Computed values

Mo solute at the Σ3 (112)[1-10] STGB in fcc Cu, Cu substitutional site, 2.5 Å off the boundary plane, 1 solute/0.63 nm² / r2SCAN (remark: this method missed its lab check) / segregation energy relative to a substitutional site in bulk Cu (negative = favorable segregation) 0.01 eV